Within r²SCAN, the (11-20) surface plane of InBPSb (No. 156) (7.8 Å film) is found to have an ionisation energy of 4.88 eV.
Within GGA-PBE, the (11-20) surface of Mg2SSe (R3m) (10.3 Å film) is found to have an ionisation energy of 6.12 eV.
The (11-20) surface plane of ordered MgS0.8Se0.2 (No. 160) (6.0 Å film) was studied in GGA-PBEsol, where its ionisation energy equals 5.98 eV.
The (11-20) surface plane of In2Ga3As4Sb (No. 160) (8.4 Å film) was studied in HSE06, where its ionisation energy equals 5.24 eV.